Simulation summary

Within r2SCAN meta-GGA, cubic Co7Si (Fm-3m) is found to have a net moment of 1.44 μB/atom.
triclinic Ni5Pt6 (P1) was studied in r2SCAN meta-GGA, where its net moment equals 0.60 μB/atom.